Computed values

## orthorhombic Zn2Ge3O8(130) (space group Cmc2_1)
DFT (r2SCAN) results
ionization energy: 6.69 eV

## triclinic Zn3Ta4O13(011) (space group P-1)
DFT (r2SCAN) results
ionization energy: 7.12 eV